Calculated properties

Calculations on Cs5AcO4 [C2/m] with r²SCAN+rVV10 yield a NN Ac–O separation of 2.55 angstrom and a NN Cs–O separation of 2.75 angstrom.